Simulation summary

Calculations on monoclinic Sc8ZnPt15 [No. 5] with HSE06 yield a density of states N(E) averaged over approximately EF ± 0.4 eV of 0.201 states/eV per atom.